AuAgMg2 in Fm-3m, #225 by DFT-PBE -> softest optical mode frequency at q = 0 (negative if unstable) 74.55 cm⁻¹
TiMoCu2 in P4mm, #99 by DFT-PBEsol (remark: without LO-TO splitting) -> highest-frequency Γ mode without LO–TO splitting 245 cm⁻¹